Q: What does B2GP-PLYP-D3(BJ)//ωB97X-D3(BJ) give for the gas-phase dissociative ionization e⁻ + ZrF(NMe2) → Zr(NMe2) + F⁺ + 2 e⁻ (remark: not checked against measurements; a ground state's spin is unsure)?
A: The reaction threshold energy from thermochemistry at 0 K is 24.04 eV.

Task: estimate the r2SCAN result for Zr_Sc at the (111) CTB in scandium trialuminide in Pm-3m, no. 221.
Answer: net atomic charge of Zr from Bader analysis, site nearest the fault plane 0.90 e, dNN(Zr), site closest to fault plane 2.891 Å, QTAIM charge of Zr at a site remote from the fault 0.84 e, shortest interatomic distance to Zr at a site far from the fault 2.899 Å and ΔV_rel at a site remote from the fault plane -0.2 Å3

Task: estimate the HSE06 on r2SCAN geometries result for a Zn atom (neighbours O at 1.93, 1.99, 2.02 and 2.14 Å; nearest metal Zn at 2.71 Å; 3.87 Å from the defect) at an O vacancy holding one H (charge 0; as H on metal; the missing O was bonded to 2 In and 1 Ga; nearest metals Ga at 1.7 Å, In at 2.6 Å, Ga at 2.9 Å, Zn at 3.2 Å and Ga at 3.5 Å) in low-density a-InGaZnO4 (ρ = 5.53 g/cm³) (remark: not checked against measurements; a learned potential made the glass; it may ionize in a larger cell; the isotropic part lacks core polarization; this form is never the stable one in HSE06).
Answer: isotropic part of the ⁶⁷Zn hyperfine interaction 26.1 MHz, principal ⁶⁷Zn hyperfine coupling constant of smallest magnitude 24.8 MHz, ⁶⁷Zn hyperfine principal value (intermediate in magnitude) 25.8 MHz and ⁶⁷Zn HFC tensor principal value of greatest magnitude 27.7 MHz

Q: What does PBEsol ΔSCF on r2SCAN geometries give for an O atom (bonded to 1 Ta at 1.97 Å and 2 Hf at 2.02 to 2.32 Å; 2.1 Å into the amorphous HfO2 from the electrode's outer plane) in a stack of amorphous HfO2 film with TaN(001) top and bottom electrodes and 4.8 × 10¹⁴ cm⁻² of extra oxygen (remark: atoms' shifts narrowly missed their lab check; one small model of the interface; the stack has a lower, rebuilt form; the shift's zero is unsure by a few tenths of an eV)?
A: The O 1s peak shift toward higher binding energy from the average position in a-HfO2 at 3 to 5.5 Å from the metal surface is -0.35 eV, the initial-state component of the O 1s BE shift (vs. mean BE 3–5.5 Å from the metal in a-HfO2) is -0.02 eV and the final-state contribution to the O 1s core-level shift relative to the mean line in amorphous HfO2 3 to 5.5 Å from the metal is -0.33 eV.

Q: What does B3LYP-D4/C-PCM with no outer waters give for [Zn(C4H2O4)(H2O)5] in water (octahedral, singlet, ligand bound by 1 carboxyl O; ligand, in any protonation state: maleate)?
A: The bond length r(Zn–O) to the ligand's carboxyl group is 2.038 Å, the shortest Zn–OH2 bond length is 2.137 Å and the longest Zn–O(aqua) distance is 2.157 Å.

Q: What does LAK on r2SCAN geometries give for a Ga atom (bonded to 4 O; 3.83 Å from the defect) at an O vacancy (charge 0; the missing O was bonded to 1 Ga and 3 Zn; nearest metals Ga at 1.4 Å, Zn at 1.7 Å, Zn at 2.0 Å, Zn at 2.2 Å and In at 2.9 Å) in amorphous 1:1:2 indium-gallium-zinc oxide (remark: such values missed their lab check; a learned potential made the glass)?
A: The nuclear quadrupole coupling constant C_Q of ⁷¹Ga is -13.7 MHz.

Q: What does rev-vdW-DF2 give for the reaction CH3NH* → CH3* + NH* on Si-terminated NbSi2(10-12) (remark: the surface itself rearranges)?
A: The C-N bond length in the transition state (breaking bond) is 2.10 Å, the rigid-slab imaginary frequency at the first-order saddle point, given as a positive number is 595 cm⁻¹, the net Bader charge on the adsorbate in the activated complex is -0.96 e and the ΔZPE‡ (forward) is -0.16 eV.

Q: What does r2SCAN on r2SCAN+rVV10 geometries give for the reaction Si-O + HCl → Si-Cl + H-O of one molecule with one Si-O bond in a-SiO2 (single 1.63 Å bond picked for low TS energy, attacked Si 4-fold coordinated by O, leaving O 2-fold coordinated by Si, bond angle at that O 122°) (remark: barely checked against measurements; a learned potential made the glass; probably about 0.2 eV too low, to judge by coupled cluster on molecules; the highest of 2 saddles)?
A: The ΔE‡ (relative to the separated gas molecule and glass) is 0.97 eV and the activation energy relative to the molecule's lowest-energy state next to the bond is 1.20 eV.

Task: estimate the r2SCAN+rVV10 result for a free-standing (110) film of 8 cation layers cut from zinc blende (F-43m) ZnO (indexed with a = 4.5 Å, b = 4.5 Å, c = 4.5 Å, no adsorbates) (remark: not checked against measurements; the k-mesh can miss a band edge).
Answer: average ionization potential of the two surfaces 6.12 eV, E_vac − E_CBM averaged over both faces 4.75 eV and theoretical electronic band gap (counting any surface states) 1.38 eV

Task: estimate the r2SCAN (VASP) result for gold replacing silver at the intrinsic stacking fault on the (111) plane in elemental silver in Fm-3m, no. 225 (ΔE = E(site) − E(bulk site)) (remark: not checked against measurements).
Answer: site energy at 1.2 Å from the fault center (hexagonal stacking) 0.004 eV, E_seg (cubic stacking, 3.6 Å from the fault midplane) 0.001 eV, E_seg (cubic stacking, 5.9 Å from the fault midplane) 0.000 eV and E_seg (cubic stacking, 10.7 Å from the fault midplane) 0.000 eV

Q: What does r2SCAN+rVV10 give for tetragonal (P42/nmc) ZrO2 with Ge on 6.25% of the cation sites, the dopants occupying adjacent cation planes in turn, normal to the b axis of the polar phase (variable-cell relaxation to zero stress, Zr30Ge2O64 supercell) (remark: not checked against measurements)?
A: The BH is 198 GPa and the polycrystalline shear modulus in the Hill approximation is 77 GPa.

Task: estimate the r2SCAN-D4/SMD//B3LYP-D4 result for B-O cleavage by aqueous HF2⁻ etchant in a B(OH)F-OSi(OH)3 cluster model of BSG (borosilicate glass) (3 extra explicit H2O, [etchant] = 1 M, associative pathway) (remark: this method missed its lab check).
Answer: ΔG(separated reactants → reactant complex) at 25 °C -4.4 kJ mol⁻¹, free energy of the B–F bond-forming transition state TS1 relative to the isolated reactants at 25 °C 11.4 kJ mol⁻¹, G_rel of the intermediate (adduct, 25 °C, separated reactants as reference) -34.6 kJ mol⁻¹, G_rel of the second TS (B–O bond rupture with 2 H transfers, 25 °C, isolated reactants = 0) 18.1 kJ mol⁻¹ and ΔGPC relative to isolated reactants (T = 25 °C) -50.4 kJ mol⁻¹

Task: estimate the r2SCAN-D4//ωB97X-D3(BJ) result for the gas-phase dissociative ionization e⁻ + MoCl4(NEt2) → MoCl4 + NEt2⁺ (rearranged) + 2 e⁻ (remark: not checked against measurements).
Answer: reaction threshold energy from thermochemistry at 0 K 7.07 eV

Q: What does HSE06 give for freestanding 2H-WSe2 (monolayer, 2% biaxial tensile strain) with one adsorbed Se atom?
A: The charge state with the lowest formation energy at midgap EF is 0.00 e and the unique stable charge state is 0.00 e.

Q: What does r2SCAN on r2SCAN+rVV10 geometries give for an N atom (bonded to 2 C and Si) of intact adsorbed SiH(NMe2)3 on bare (100) face of TiN (adsorbed at a surface density of 0.86 × 10¹⁴ per cm²) (remark: the hole is probably overscreened in this small cell)?
A: The atoms-in-molecules (AIM) charge on N with the core vacancy present and its charge counted is -1.32 e and the extra electrons in the adsorbate's Bader volumes with the core hole relative to the ground state (overestimate of charge transfer) is 0.51.

Q: What does rev-vdW-DF2 give for CH3NHCH2(ads) → CH3NHCH(ads) + H(ads) on the Ni(111) surface (remark: not checked against measurements)?
A: The ΔE_rxn (species adsorbed separately) is -0.05 eV.